Calculated properties

We ran GGA-PBEsol on Ni3Sn2BiSb in Cm (1 + 1 superlattice) and found that its density of states within about 0.4 eV of the Fermi level is 0.466 states/eV per atom.
We ran r²SCAN on C4 Hf1 Nb1 Ta2 V2 in Pc (2/2 SL) and found that its density of states within about 0.4 eV of the Fermi level is 0.290 states/eV per atom.
We ran GGA-PBEsol on Co1 Si1 Ti1 in Pnma and found that its density of states within about 0.4 eV of the Fermi level is 0.767 states/eV per atom.
We ran GGA-PBE on ZrTiN2 in P4/mmm (3 + 3 superlattice) and found that its density of states within about 0.4 eV of the Fermi level is 0.405 states/eV per atom.
When N3 Nb2 Ta1 in Cm is calculated with GGA-PBE, the density of states within about 0.4 eV of the Fermi level is 0.105 states/eV per atom.
When PdPtGeSi in Pm (1 + 1 superlattice) is calculated with GGA-PBE, the density of states within about 0.4 eV of the Fermi level is 0.275 states/eV per atom.
When Ag2 La1 in P6/mmm is calculated with GGA-PBEsol, the density of states within about 0.4 eV of the Fermi level is 0.787 states/eV per atom, the shear modulus (Hill average) is 19.77 GPa, the Young's modulus (Hill average) is 53.45 GPa, the elastic constant C11 is 120.9 GPa, the elastic constant C12 is 80.27 GPa and the elastic constant C13 is 50.18 GPa.
We ran GGA-PBEsol on As1 Bi1 Ga1 In1 in Pmm2 and found that its density of states within about 0.4 eV of the Fermi level is 0.114 states/eV per atom.